Simulation summary

According to DFT-LDA, Ga2Al3N5(1 1 0) surface [I4/mmm, No. 139] (d_slab = 8.2 Å) has an IP of 4.8 eV.

According to HSE06 hybrid DFT, the (10-10) surface of Mg3N2 [P63/mmc] (6.0 Å film) has an IP of 3.9 eV.